Ti$_4$WCo$_3$ (P4/mmm) by MACE-MPA-0 (machine-learned potential) => average volume per atom 13.9 Å³/atom
ordered In$_{0.5}$Ga$_{0.5}$S$_{0.5}$Te$_{0.5}$ (P$\bar{3}$m1) by r²SCAN+D3(BJ) => average volume per atom 28.1 Å³/atom